Calculated properties

BiSbSTe2 [Cm], -2% uniaxial strain along [010]
functional: r²SCAN+D3(BJ)
computed band gap: 0.69 eV